[scalar-relativistic r2SCAN] an isolated pair of neutral Br and Bi atoms, lowest electronic state found, spin-unrestricted: net unpaired electron count at an internuclear distance of 0.8 Å = 2, net unpaired electron count at an internuclear distance of 0.9 Å = 2, net unpaired electron count at an internuclear distance of 1 Å = 2, net unpaired electron count at an internuclear distance of 1.1 Å = 2, net unpaired electron count at an internuclear distance of 1.2 Å = 2, net unpaired electron count at an internuclear distance of 1.3 Å = 2
[scalar-relativistic LDA] isolated neutral S–Nb atom pair, most stable electronic state found within the spin-unrestricted approach (remark: unlike r2SCAN's): net unpaired electron count at an internuclear distance of 0.25 Å = 1, net unpaired electron count at an internuclear distance of 0.3 Å = 1, net unpaired electron count at an internuclear distance of 0.35 Å = 1, net unpaired electron count at an internuclear distance of 1.2 Å = 3
[scalar-relativistic r2SCAN] an isolated pair of neutral He and Ba atoms, lowest electronic state found, spin-unrestricted: net unpaired electron count at an internuclear distance of 0.4 Å = 0.00, net unpaired electron count at an internuclear distance of 0.45 Å = 0.00, net unpaired electron count at an internuclear distance of 0.7 Å = 2, net unpaired electron count at an internuclear distance of 0.8 Å = 2, net unpaired electron count at an internuclear distance of 0.9 Å = 2, net unpaired electron count at an internuclear distance of 1 Å = 2
[scalar-relativistic ωB97M-V] isolated neutral K–Lu atom pair, most stable electronic state found within the spin-unrestricted approach (remark: unlike r2SCAN's): net unpaired electron count at an internuclear distance of 0.4 Å = 0.00, net unpaired electron count at an internuclear distance of 1.1 Å = 2, net unpaired electron count at an internuclear distance of 1.2 Å = 2, net unpaired electron count at an internuclear distance of 1.3 Å = 2, net unpaired electron count at an internuclear distance of 1.4 Å = 2
[scalar-relativistic r2SCAN] isolated neutral Mg–La atom pair, most stable electronic state found within the spin-unrestricted approach: net unpaired electron count at an internuclear distance of 2 Å = 1, net unpaired electron count at an internuclear distance of 2.2 Å = 3, net unpaired electron count at an internuclear distance of 2.4 Å = 3, net unpaired electron count at an internuclear distance of 2.6 Å = 3, net unpaired electron count at an internuclear distance of 2.8 Å = 3
[scalar-relativistic Hartree-Fock] isolated neutral Mo–Te atom pair, most stable electronic state found within the spin-unrestricted approach (remark: unlike r2SCAN's): net unpaired electron count at an internuclear distance of 1.2 Å = 2, net unpaired electron count at an internuclear distance of 1.3 Å = 4, net unpaired electron count at an internuclear distance of 1.4 Å = 6, net unpaired electron count at an internuclear distance of 1.5 Å = 6, net unpaired electron count at an internuclear distance of 1.6 Å = 6
[scalar-relativistic r2SCAN] an isolated pair of neutral He and Na atoms, lowest electronic state found, spin-unrestricted: net unpaired electron count at an internuclear distance of 0.6 Å = 1, net unpaired electron count at an internuclear distance of 0.7 Å = 1, net unpaired electron count at an internuclear distance of 0.8 Å = 1, net unpaired electron count at an internuclear distance of 0.9 Å = 1, net unpaired electron count at an internuclear distance of 1 Å = 1, net unpaired electron count at an internuclear distance of 1.1 Å = 1
[scalar-relativistic MP2] isolated neutral He–La atom pair, most stable electronic state found within the spin-unrestricted approach (remark: unlike r2SCAN's): net unpaired electron count at an internuclear distance of 1.6 Å = 1, net unpaired electron count at an internuclear distance of 1.8 Å = 1, net unpaired electron count at an internuclear distance of 2 Å = 1, net unpaired electron count at an internuclear distance of 2.2 Å = 1, net unpaired electron count at an internuclear distance of 2.4 Å = 1, net unpaired electron count at an internuclear distance of 2.6 Å = 1
[scalar-relativistic r2SCAN] isolated neutral O–Hf atom pair, most stable electronic state found within the spin-unrestricted approach (remark: spin-contaminated, so the true ground state's may differ): net unpaired electron count at an internuclear distance of 1.4 Å = 0.00, net unpaired electron count at an internuclear distance of 1.5 Å = 0.00
[scalar-relativistic LDA] isolated neutral Zn–La atom pair, most stable electronic state found within the spin-unrestricted approach (remark: unlike r2SCAN's): net unpaired electron count at an internuclear distance of 1.8 Å = 3
[scalar-relativistic LDA] isolated neutral Cd–Hf atom pair, most stable electronic state found within the spin-unrestricted approach (remark: unlike r2SCAN's): net unpaired electron count at an internuclear distance of 2 Å = 2
[scalar-relativistic r2SCAN] isolated neutral Ru–I atom pair, most stable electronic state found within the spin-unrestricted approach (remark: spin-contaminated, so the true ground state's may differ): net unpaired electron count at an internuclear distance of 0.5 Å = 1
[scalar-relativistic r2SCAN] an isolated pair of neutral Cr and Zn atoms, lowest electronic state found, spin-unrestricted: net unpaired electron count at an internuclear distance of 1.5 Å = 6, net unpaired electron count at an internuclear distance of 1.6 Å = 6, net unpaired electron count at an internuclear distance of 1.8 Å = 6, net unpaired electron count at an internuclear distance of 2 Å = 6, net unpaired electron count at an internuclear distance of 2.2 Å = 6, net unpaired electron count at an internuclear distance of 2.4 Å = 6
[scalar-relativistic r2SCAN] an isolated pair of neutral Li and Lu atoms, lowest electronic state found, spin-unrestricted: net unpaired electron count at an internuclear distance of 0.9 Å = 2, net unpaired electron count at an internuclear distance of 1 Å = 2, net unpaired electron count at an internuclear distance of 1.1 Å = 2, net unpaired electron count at an internuclear distance of 1.2 Å = 2, net unpaired electron count at an internuclear distance of 1.3 Å = 2, net unpaired electron count at an internuclear distance of 1.4 Å = 2
[scalar-relativistic r2SCAN] isolated neutral O–Kr atom pair, most stable electronic state found within the spin-unrestricted approach (remark: spin-contaminated, so the true ground state's may differ): net unpaired electron count at an internuclear distance of 0.25 Å = 0.00, net unpaired electron count at an internuclear distance of 0.4 Å = 0.00
[scalar-relativistic r2SCAN] an isolated pair of neutral Os atoms, lowest electronic state found, spin-unrestricted: net unpaired electron count at an internuclear distance of 0.45 Å = 2, net unpaired electron count at an internuclear distance of 0.5 Å = 2, net unpaired electron count at an internuclear distance of 0.6 Å = 2, net unpaired electron count at an internuclear distance of 0.7 Å = 6, net unpaired electron count at an internuclear distance of 0.8 Å = 6, net unpaired electron count at an internuclear distance of 0.9 Å = 6